Calculated properties

compound  space group  expt.  functional  bulk modulus K [GPa]
CdF₆Fe₂  P4₂/mnm  -  r2SCAN+U  102
MoS₂  P6₃/mmc  bulk modulus 53.4 GPa  DFT-LDA  61
Sc2PdSi3  P63/mmc  -  r2SCAN meta-GGA  118
Mg₇NiO₈  P4/nmm  -  r2SCAN+U  171
WMoN  P4/nmm  -  r2SCAN meta-GGA  338
C₄ScTaTiW  R3m  -  DFT (PBEsol)  287
CaO₄Ru  Pbcn  -  r2SCAN meta-GGA  86
AlInLi₂  R3̄m  -  r2SCAN meta-GGA  45
SrRhSi3  I4mm  -  r2SCAN meta-GGA  105
2H-LiNbSe₂  -  -  r2SCAN+rVV10  75
Mo₃O₈Zn₂  P6₃mc  -  r2SCAN+U  191
Al₂GeSe  P4̄m2  -  r2SCAN+rVV10  64